Simulation summary

Formula  Space group  Method  Result
PaHI$_{2}$  R3m  r2SCAN+rVV10  μ$_{0M}$ 0.21 T; Fermi-level spin polarization 100 %
BaTa$_{2}$V$_{2}$O$_{11}$  R-3m  r2SCAN meta-GGA  distance between the nearest vanadium and oxygen atoms 1.64 angstrom; distance between the nearest tantalum and oxygen atoms 1.90 angstrom; distance between the nearest barium and oxygen atoms 2.82 angstrom
Tl3Pb2CeTe6  C2/m  r2SCAN+rVV10  electronic density of states at the Fermi level N(E$_{F}$) 0.61 per eV per atom
Y4Ni3MnO12  P-1  r2SCAN+U  hole mass 18° off the ab-plane normal 0.64 m0; effective mass of holes in a direction inclined at 20° to [110] 1.3 m0; effective mass of holes in a direction inclined at 11° to [1−10] 3.6 m0
Ba$_{3}$Rh$_{2}$In$_{3}$  Cmcm  r2SCAN meta-GGA  ε″ (interband, 0.5 eV) 64; ε″ (interband, 0.75 eV) 45; ε″ (interband, 1 eV) 30; ε″ (interband, 1.25 eV) 22; ε″ (interband, 1.5 eV) 17; ε″ (interband, 2 eV) 15
TiGeSb  P4/nmm  r2SCAN meta-GGA  CIELAB lightness L* 78; colour parameter a* 0.00; yellowness (b*) -1; C* value in CIELAB color space 1
BaMgZnSi2  I-4m2  r2SCAN meta-GGA  closest Si–Si contact distance 2.44 angstrom; distance between the nearest magnesium and silicon atoms 2.69 angstrom; distance between the nearest zinc and silicon atoms 2.69 angstrom; distance between the nearest barium and silicon atoms 3.45 angstrom
La$_{3}$AuC  C2/m  r2SCAN meta-GGA  elastic constant C$_{11}$ 80.2 GPa; elastic constant C$_{12}$ 36.2 GPa; elastic constant C$_{13}$ 41.7 GPa; elastic constant C$_{22}$ 78.4 GPa; elastic constant C$_{23}$ 37.7 GPa; elastic constant C$_{33}$ 65.5 GPa
C$_{16}$H$_{14}$BN$_{6}$Tl  P2$_{1}$  r2SCAN+rVV10  ΔE$_{f}$ 0.00 eV/atom
Sr$_{2}$Ag$_{5}$Al$_{3}$  Ibam  r2SCAN meta-GGA  ρλ figure of merit along the worst transport axis 34.3 ×10⁻¹⁶ Ω m²
Ba$_{5}$Ca$_{4}$  I4/mmm  r2SCAN meta-GGA  ΔE$_{f}$ 0.03 eV/atom
CsRbMoO$_{4}$  P2$_{1}$/m  r2SCAN + SOC  spin-splitting energy ΔE (VB) 0.00 meV; spin-splitting parameter α of the valence band 0.00 eV Å; spin splitting of the conduction band 0.00 meV; spin-splitting parameter α of the conduction band 0.00 eV Å